First-principles data

| crystal | space group | method | average nearest-neighbor distance around Al (CN = 4) [angstrom] |
|---|---|---|---|
| GaAlIn2Ba4O10 | Imm2, No. 44 | DFT-PBEsol | 1.772 |
| GaAl2BP4 | Pm | DFT-HSE06 | 2.353 |